Calculated properties

* amorphous HfO2 with 6.7 OH/nm², full inhibitor layer of benzoic acid (bound by PhCOOH + OH* → C7H5O2* + H2O), A = 1.19 nm², θ = 5.0 molecules nm⁻²: HSE06-D3(BJ)//r²SCAN+rVV10 (remark: r2SCAN+rVV10 missed its lab check on layers' densities and losses; one patch of a glass that a learned potential made) total reaction energy of the layer divided by its number of molecules -0.71 eV